Computed values

neutral B atom interacting with a neutral Ne atom in vacuum, lowest electronic state found, relative to the separate atoms
functional: scalar-relativistic PBE0
remark: not checked against measurements
V(r = 0.05 Å): 10371.4 eV
V(r = 0.07 Å): 6649.6 eV
V(r = 0.1 Å): 3993.0 eV
V(r = 0.125 Å): 2815.5 eV
V(r = 0.15 Å): 2070.1 eV
V(r = 0.2 Å): 1223.0 eV